crystal, symmetry, system, method, remark, result
Ca3Mg7Zn2, R-3m, "Au substituting for Zn, 1 in 8", PET-OMAD-S (machine-learned potential), -, substitution energy -1.11 eV
monoclinic RhCo4Pt3, C2/m, -, r2SCAN, -, volume 13.2 Å³/atom
Mn3Ga2Al, Cmmm, "(100) surface, 7.6 Å film", GAM, doubtful, density of states within about 0.2 eV of the Fermi level 0.779 states/eV per atom; spin polarisation near the Fermi level -39.44 %
TaSi3C4, Amm2, "neutral Si vacancy (site 1 of 2), 32-atom cell, from the pure elements", vdW-DF-cx, doubtful: it includes the strain energy of another functional's geometry, formation energy 3.26 eV
monoclinic Sc2CoSiGe, C2/m, -, PET-OMat-S (machine-learned potential), -, lowest optical phonon at the zone centre (negative if imaginary) 109.8 cm⁻¹
rhombohedral Ag3TaSSe3, R3m, "Pb on the Ag site, 1/12 substitution", r2SCAN+rVV10, -, net spin moment of the cell 1 μB; largest spin moment on one atom 0.218 μB
hexagonal K6InTe4Cl, P63mc, "Bi on the Te site (4-fold site), 1/16 substitution", HSE06, -, theoretical widest gap near the Fermi level 1.203 eV; theoretical gap between filled and empty levels 0.865 eV; net spin moment of the cell 1 μB; largest spin moment on one atom 0.362 μB
cubic PtBiS, P213, "(001)-oriented surface, 6.3 Å slab", LDA, -, theoretical smallest direct gap 0.445 eV
orthorhombic Pt6Ni5Zn, Immm, "(001)-oriented surface, 17.2 Å slab", PET-OMat-S (machine-learned potential), -, surface energy 2.08 J/m2
Na2LiRhH6, Fm-3m, "(110) surface, 7.6 Å film", HSEsol, -, theoretical band gap 3.77 eV
Pt3Al, Pm-3m, "(311) surface, 7.0 Å film", LDA, -, work function 5.43 eV
tetragonal BeCdSnSiP4, I-4, -, r2SCAN, -, elastic Debye temperature 412.7 K
rhombohedral Sn2Ge3Se2Te3, R3m, "(11-20)-oriented surface, 8.3 Å slab", rMS-RPBEl, -, ionization energy 4.63 eV
tetragonal BaInAlTe4, P4/nbm, "(101)-oriented surface, 8.1 Å slab", r2SCAN, -, ionization energy 5.42 eV
hexagonal ScZrSnC, P63mc, "(10-10)-oriented surface, 11.6 Å slab", HSE06, doubtful: it includes the strain energy of another functional's geometry, surface energy 2.13 J/m2
Hf2VS4Se2, C2/m, "sheet, 2 layers", HSEsol, -, ionization energy 6.23 eV
tetragonal TaNb14Rh, P4/mmm, -, HSE06, -, density of states within about 0.4 eV of the Fermi level 0.961 states/eV per atom
monoclinic GaAlO3, Cm, "Pb on the Ga site (site 2 of 3), 1/9 substitution", rev-vdW-DF2, -, net spin moment of the cell 0.925 μB; largest spin moment on one atom 0.233 μB
Nb2Mo2C3, C2/m, "Ti substituting for Nb, 1 in 8", HSE06, -, density of states within about 0.4 eV of the Fermi level 0.312 states/eV per atom
tetragonal Ru2Ge3, P-4c2, "Tc on the Ru site (site 1 of 3), 1/16 substitution", r2SCAN, -, substitution energy 0.96 eV
RaSrBr4, R-3m, "neutral Ra interstitial, 24-atom cell", r2SCAN, -, net spin moment of the cell 2 μB; largest spin moment on one atom 0.291 μB
monoclinic Sc2GaAlN4, Pm, "B on the Ga site, 1/4 substitution", DD-RSH-CAM, -, theoretical widest gap near the Fermi level 4.105 eV; theoretical gap between filled and empty levels 4.105 eV
AuZn, P213, "(001) surface, 5.0 Å film", HSE06, doubtful, density of states within about 0.2 eV of the Fermi level 0.324 states/eV per atom
monoclinic Cd2Hg2Zn4Se7S, Pm, -, PET-OMAD-S (machine-learned potential), -, shear modulus (Hill average) 19.98 GPa; Young's modulus (Hill average) 53.63 GPa; highest zone-centre vibration of the computed cell 298.1 cm⁻¹; energy of mixing from CdHgZn2S4 and CdHgZn2Se4 in the R3m structure -3.856 meV/atom; Poisson's ratio (Hill average) 0.342; longitudinal speed of sound in a polycrystal 3.681 km/s